With r2SCAN, we obtain for the neutral point defect v$_\text{Sc}$ in Au$_{2}$ScY$_{2}$ (P4/mbm, No. 127) (30-site supercell, all Δμ = 0 relative to the elemental phases) an E$_{f}$ of 1.2 eV.